amorphous InGaZnO4 (cooled at 3 K/ps), Zn atom (bonded to 4 O at 1.89 to 2.02 Å), defect-free, quenched sample 7 / HSE06 on r²SCAN geometries (remark: such values missed their lab check; a learned potential made the glass; the sign means little, as η is near 1) / C_Q(⁶⁷Zn) 20.0 MHz